Formula, Space group, System, Method, Remark, Result
WPt2, Immm, "Si substituting for W, 1 in 9", PBEsol, -, density of states within about 0.4 eV of the Fermi level 0.501 states/eV per atom
NiZr4S8, "C2/m, #12", "neutral sulfur-site vacancy (V_S) (site 3 of 3), 26-atom cell, from the pure elements", HSE06, doubtful: it includes the strain energy of another functional's geometry, formation energy 3.53 eV